Simulation summary

Crystal & Symmetry & Theory & Result \\
\hline
Cu2MnAlTe4 & I-42m, No. 121 & r²SCAN+rVV10 & maximum ρλ over the transport axes 38.8 ×10⁻¹⁶ Ω m²; transport spin polarisation 100 % \\
YAuAl2 & Cmcm, No. 63 & r²SCAN & maximum ρλ over the transport axes 29.5 ×10⁻¹⁶ Ω m² \\
Sc4FeBi & C2/c & r²SCAN & maximum ρλ over the transport axes 65.9 ×10⁻¹⁶ Ω m²; transport spin polarisation -35 % \\
Ag4Au4In & I4/mmm, No. 139 & r²SCAN & maximum ρλ over the transport axes 10.7 ×10⁻¹⁶ Ω m² \\
LaAu2Ge & P63/mmc, No. 194 & r²SCAN & maximum ρλ over the transport axes 30.2 ×10⁻¹⁶ Ω m² \\
SbSe2 & R-3m, No. 166 & r²SCAN+rVV10 & maximum ρλ over the transport axes 54.5 ×10⁻¹⁶ Ω m² \\
Au5Zn3 & P4/mmm, No. 123 & r²SCAN & maximum ρλ over the transport axes 14.1 ×10⁻¹⁶ Ω m² \\
CaCo2O2(PO4)2 & Fddd & r²SCAN+U & maximum ρλ over the transport axes 114 ×10⁻¹⁶ Ω m²; transport spin polarisation -41 % \\
Fe2CoSi & Pmmm, No. 47 & r²SCAN & maximum ρλ over the transport axes 11.4 ×10⁻¹⁶ Ω m²; transport spin polarisation 49 % \\
SrFe2Ga9 & P6/mmm, No. 191 & r²SCAN & maximum ρλ over the transport axes 74.9 ×10⁻¹⁶ Ω m² \\
ScTi5Fe6 & Immm, No. 71 & r²SCAN & maximum ρλ over the transport axes 22.7 ×10⁻¹⁶ Ω m² \\
Pd9PtGa2 & P4/mmm, No. 123 & r²SCAN & maximum ρλ over the transport axes 16.4 ×10⁻¹⁶ Ω m² \\